DFT results

At the SevenNet-l3i5 (machine-learned potential) level, Mg2Zn8Se2Te5S3 (space group Pm) shows an enthalpy of formation of -0.7 eV atom⁻¹.